First-principles data

ωB97X-D3(BJ) run on gas-phase reaction WBr5 + CH3CH2OH → W(CH3CH2O)Br4 + HBr finished: Δ_rS(298 K, 1 bar) = -17.0 J/(mol K), ΔZPE of reaction = -10.4 kJ/mol
ωB97X-D3(BJ) run on abstraction WCl6(g) + GeH3(g) → WCl5(g) + GeH3Cl(g) finished: Δ_rS(298 K, 1 bar) = 25.4 J/(mol K), ΔZPE of reaction = 7.7 kJ/mol